First-principles data

Zr2Si2TeS [P4mm] by r2SCAN => absorption cross section per particle volume (C_abs/V) for a small sphere immersed in water, 400 to 700 nm 11 μm²/μm³, absorption cross section per particle volume (C_abs/V) for a small sphere immersed in water, 700 to 1350 nm 6.8 μm²/μm³
ordered Ba0.5Ca0.5PdAl2 [Amm2] by r2SCAN => absorption cross section per particle volume (C_abs/V) for a small sphere immersed in water, 400 to 700 nm 24 μm²/μm³, absorption cross section per particle volume (C_abs/V) for a small sphere immersed in water, 700 to 1350 nm 7.2 μm²/μm³
Zr2Rh4In3 [C2/m] by r2SCAN => absorption cross section per particle volume (C_abs/V) for a small sphere immersed in water, 400 to 700 nm 11 μm²/μm³, absorption cross section per particle volume (C_abs/V) for a small sphere immersed in water, 700 to 1350 nm 4.8 μm²/μm³
Mo2Rh3Pt3 [P-6m2] by r2SCAN => absorption cross section per particle volume (C_abs/V) for a small sphere immersed in water, 400 to 700 nm 6.1 μm²/μm³, absorption cross section per particle volume (C_abs/V) for a small sphere immersed in water, 700 to 1350 nm 2.7 μm²/μm³
ScPdPt2 [P4/mmm] by r2SCAN => absorption cross section per particle volume (C_abs/V) for a small sphere immersed in water, 400 to 700 nm 8.2 μm²/μm³, absorption cross section per particle volume (C_abs/V) for a small sphere immersed in water, 700 to 1350 nm 4.7 μm²/μm³
Ni2IrZn8 [Cmmm] by r2SCAN => absorption cross section per particle volume (C_abs/V) for a small sphere immersed in water, 400 to 700 nm 22 μm²/μm³, absorption cross section per particle volume (C_abs/V) for a small sphere immersed in water, 700 to 1350 nm 4.4 μm²/μm³
NbMo [P4/nmm] by r2SCAN => absorption cross section per particle volume (C_abs/V) for a small sphere immersed in water, 400 to 700 nm 10 μm²/μm³, absorption cross section per particle volume (C_abs/V) for a small sphere immersed in water, 700 to 1350 nm 3.8 μm²/μm³
CuAu2GeSe4 [I-4] by r2SCAN => absorption cross section per particle volume (C_abs/V) for a small sphere immersed in water, 400 to 700 nm 13 μm²/μm³, absorption cross section per particle volume (C_abs/V) for a small sphere immersed in water, 700 to 1350 nm 11 μm²/μm³
Sr2BiS4 [Pbam] by r2SCAN+rVV10 => absorption cross section per particle volume (C_abs/V) for a small sphere immersed in water, 400 to 700 nm 3.9 μm²/μm³, absorption cross section per particle volume (C_abs/V) for a small sphere immersed in water, 700 to 1350 nm 9.8 μm²/μm³
ordered LaIn0.2Al0.8 [P4/mmm] by r2SCAN => absorption cross section per particle volume (C_abs/V) for a small sphere immersed in water, 400 to 700 nm 14 μm²/μm³, absorption cross section per particle volume (C_abs/V) for a small sphere immersed in water, 700 to 1350 nm 3.2 μm²/μm³
Ni3Rh4Si [I4/mmm] by r2SCAN => absorption cross section per particle volume (C_abs/V) for a small sphere immersed in water, 400 to 700 nm 13 μm²/μm³, absorption cross section per particle volume (C_abs/V) for a small sphere immersed in water, 700 to 1350 nm 3.2 μm²/μm³
Sr2Ag9Zn6 [P6/mmm] by r2SCAN => absorption cross section per particle volume (C_abs/V) for a small sphere immersed in water, 400 to 700 nm 24 μm²/μm³, absorption cross section per particle volume (C_abs/V) for a small sphere immersed in water, 700 to 1350 nm 3.9 μm²/μm³